[r2SCAN+rVV10] a Si dangling bond (backed by two C and one N) near the interface of nitrided SiO2 on 4H-SiC(11-20), 0.6 Å into the 4H-SiC from interface 1, total charge 0, reaction: Si-H + HCl → Si-Cl + H2 (remark: one path at one site in one model; not checked against measurements): initial-state energy relative to the isolated neutral passivated site and gas-phase HCl = 1.03 eV, relative energy of the transition structure (zero: neutral passivated defect alone + gaseous HCl) = 1.63 eV, energy of the final state with respect to the neutral passivated site alone and a free HCl molecule = -0.03 eV, ΔE of reaction, isolated reactants to isolated products = -0.85 eV
[HSE06] Tm-doped, O-deficient tetragonal Hf0.5Zr0.5O2 (P42/nmc) with Tm on 18.8% of cation sites and compensating vacancies on 4.69% of O sites, σ = 0, single SQS configuration, Hf13Zr13Tm6O61 (remark: not checked against measurements; the tetragonal cell is distorted, and is tetragonal only on average; nearer to cubic than to tetragonal): direction-averaged optical permittivity = 4.43